Simulation summary

As measured, GeO2 (phase not stated) has a density of 4.25 g/cm³. When GeO2 (Pbca) is calculated with r2SCAN, the a-axis lattice constant is 4.993 angstrom, the unit-cell edge length b is 8.802 angstrom, the unit-cell parameter c is 5.300 angstrom, the crystallographic density Dx is 5.967 g/cc and the avg. NN distance rNN is 1.874 angstrom.

When cubic HfAgZn₂ (Fm3̄m) is calculated with HSE12, the second-order elastic constant C44 is 62.58 GPa, the Poisson's ratio νH in the Hill approximation is 0.329, the aggregate compressional wave velocity VP is 3.975 km s⁻¹, the polycrystalline transverse sound velocity is 2.006 km s⁻¹ and the Debye characteristic temperature from elastic data is 261.9 K.

We ran HSE06 on monoclinic Li₄Si₂S₅O (Cm) and found that its calculated smallest direct gap is 2.242 eV and its directionally averaged hole effective mass (harmonic mean) is 0.795 m_0.

Measurements on unstrained ZnSe (F-43m) find a band gap of 2.7 eV (bulk). When rhombohedral ZnSe (R3m) (biaxial ε∥ = +0.5%, (0001) plane) is calculated with mTASK, the calculated smallest direct gap is 2.967 eV.

We ran AM05 on Hf3WCo2Ge3 (Amm2) (remark: doubtful: it includes the strain energy of another functional's geometry) and found that its formation energy from the elements is -0.62 eV/atom.

When tetragonal AgIn₃P₂Te₂ (P4̄m2) is calculated with r2SCAN, the formation energy from the elements is -0.35 eV/atom.

When defect chalcopyrite MnGa₂Se₄ (up-up-down-down spin configuration) is calculated with SOGGA, the net magnetic moment μ is 0.00 μB/atom.

When orthorhombic PbMgS₂ (Pmmn) is calculated with r2SCAN, the average volume per atom is 23.1 A^3/atom.

When cubic ordered Hf₃Ge₀.₅Si₀.₅ (Pm3̄) is calculated with PBEsol, the formation energy from the elements is -0.28 eV/atom.

We ran r2SCAN on InCu5 (P-3m1) and found that its crystallographic density Dx is 8.788 g/cc, its avg. NN distance rNN is 2.542 angstrom, its a-axis lattice constant is 2.759 angstrom, its unit-cell parameter c is 12.40 angstrom and its mean In-site bond distance (CN = 12) is 2.798 angstrom.

When monoclinic C₆H₄BrNO₃ (P2₁/c) (under 2 GPa pressure) is calculated with HSE06+D3, the a-axis lattice constant is 6.758 angstrom, the unit-cell edge length b is 10.46 angstrom, the unit-cell parameter c is 9.547 angstrom, the crystallographic density Dx is 2.238 g/cc, the avg. NN distance rNN is 1.215 angstrom and the shortest C–neighbor distance in the first coordination shell is 1.074 angstrom.

We ran SevenNet-0 (machine-learned potential) on hexagonal Hf₃Ru₃GeSi₂ (P6̄2m) and found that its average volume per atom is 16.1 A^3/atom.

We ran r2SCAN on trigonal RuAg₃Co₂ (P3m1) and found that its crystallographic density Dx is 10.22 g/cc, its avg. NN distance rNN is 2.601 angstrom, its a-axis lattice constant is 2.752 angstrom, its unit-cell parameter c is 13.44 angstrom and its mean Ag-site bond distance (CN = 12) is 2.828 angstrom.

We ran LDA on hexagonal CoNiPt₂ (P6̄m2) (lattice parameters set to CoNiCu₂ values) and found that its net magnetic moment μ is 0.69 μB/atom.

When cubic VMo₃ (Fm3̄m) is calculated with HSE06, the electronic density of states near the Fermi level (within about 0.2 eV) is 0.399 states/eV per atom and the mean Fermi velocity ⟨vF⟩ is 7.979 10⁵ m/s.

We ran r2SCAN on hexagonal Hf₂ScN (P6₃/mmc) (biaxial ε∥ = +1.5%, (101̄0) plane) and found that its electronic density of states near the Fermi level (within about 0.2 eV) is 0.872 states/eV per atom, its strain energy Es is 6.341 meV/atom and its avg. in-plane stress (+ = tension) is 3.870 GPa.